Simulation summary

Formula, Symmetry, Functional, Remark, top zone-centre optical mode [cm^-1]
GaScIn2N4, Cmmm, MACE-MPA-0 (machine-learned potential), without LO-TO splitting, 581
VGa, Cmmm, vdW-DF-cx, without LO-TO splitting, 284